First-principles data

Sr2CuNiO4 [P42/mcm] was studied in r2SCAN meta-GGA, where its theoretical band gap equals 0.00 eV. KCsTeO3 [P63] was studied in DFT (PBE), where its theoretical band gap equals 3.90 eV.